[HSE06] anti-K2NiF4-type Ca₄As₂O: calculated E_gap = 2.0 eV
[PBEsol] HfRh₂AsP in P3̄m1, no. 164, (2+2) SL: calculated E_gap = 0.0 eV
[TASK] NbRu₂Al in P4/mmm, no. 123: calculated E_gap = 0.0 eV
[MS-PBEl] TaCuNiPd in P21/m, 1 + 1 superlattice: calculated E_gap = 0.0 eV
[HSE06] Ba₈PbGeP₂ in P4/mmm, no. 123, (1+1) SL: calculated E_gap = 0.0 eV
[PBEsol+DMFT] FePtAuCu in I-4m2: calculated E_gap = 0.0 eV
[LDA] NbS2 in P63mc: calculated E_gap = 0.0 eV [experiment: NbS2 (2H, P63/mmc): band gap 0 eV (a metal, no gap)]
[HSE06] MgZn3Hg2Te2Se4 in Cm: calculated E_gap = 1.2 eV
[LDA] Co2PtPdCu2 in P-4m2: calculated E_gap = 0.0 eV
[HSE06] gold (Au) in Im3̄m, no. 229: calculated E_gap = 0.0 eV [experiment: Au (phase not stated): band gap 0 eV (a metal, no gap)]
[HSE06+D3] boron monoselenide (BSe), freestanding sheet, parallel bilayer, Se-on-B stacking: calculated E_gap = 3.3 eV
[MGGAC] B₂AsP in P4̄m2, no. 115, (3+3) SL: calculated E_gap = 1.4 eV